Computed values

a free-standing (011) film of 8 cation layers cut from polar orthorhombic (Pca21) Hf0.5Zr0.5O2, polar axis c, Hf and Zr in alternate planes, with 2 × (O replaced by 2 F) on each face per 37 Å² cell | r²SCAN+rVV10 (remark: not checked against measurements) | vertical distance from cation layer 7 to cation layer 8, counted from the surface with positive bound charge 1.764 Å
a free-standing (001) film of 12 cation layers cut from polar orthorhombic (Pca21) ZrO2, polar axis c, 1×2 cell, with 1 × (O²⁻ added on the positive face and O²⁻ taken off on the negative face) per 53 Å² cell | r²SCAN+rVV10 (remark: not checked against measurements) | vertical distance from cation layer 7 to cation layer 8, counted from the surface with positive bound charge 2.541 Å | vertical distance from cation layer 8 to cation layer 9, counted from the surface with positive bound charge 2.541 Å | vertical distance from cation layer 9 to cation layer 10, counted from the surface with positive bound charge 2.541 Å | vertical distance from cation layer 10 to cation layer 11, counted from the surface with positive bound charge 2.558 Å | vertical distance from cation layer 11 to cation layer 12, counted from the surface with positive bound charge 2.571 Å
a free-standing (-101) film of 8 cation layers cut from monoclinic (P21/c) HfO2, with 3 NH3 taken up on each face per 35 Å² cell | r²SCAN+rVV10 (remark: not checked against measurements; some molecules are loosely bound and turn easily; sensitive to the arrangement of H) | interlayer spacing between cation layers 7 and 8 (numbered from the surface with the higher vacuum level) 1.922 Å